Computed values

ReB$_{2}$C (C2/m) / DFT (r2SCAN) / formation energy 0.69 eV per atom